First-principles data

We ran GGA-PBE on SrEuAuAs (F-43m) and found that its largest atomic magnetic moment is 6.82 μB, its μ_0M_s is 0.76 T, its modulus of the electron spin polarization P(EF) is 85 % and its magnetic energy difference ΔE = E_other − EFM (lowest-energy other order) is 9 meV per magnetic atom.